Calculated properties

AsIn<sub>3</sub>P<sub>2</sub> (space group Cc) was studied in PBEsol, where its formation energy from the elements equals -0.20 eV atom⁻¹.
Within r2SCAN+rVV10, CHfSiW (space group R3m) (remark: doubtful) is found to have a density of states within about 0.2 eV of the Fermi energy of 0.239 states/eV per atom.
Experimentally, FePt3 (disordered, Fm-3m) has a saturation moment per atom of 1 μB (disordered by plastic deformation, 24.9 at.% Fe). Within PBE, L12 FePt<sub>3</sub> (remark: not the ground state) is found to have a net magnetization of 1.08 μ_B/atom.
Within SevenNet-l3i5 (machine-learned potential), NbO<sub>8</sub>TiV<sub>2</sub> (space group Pmmm) (+1.6% [100] uniaxial strain) is found to have an average volume per atom of 11.1 Å3/atom.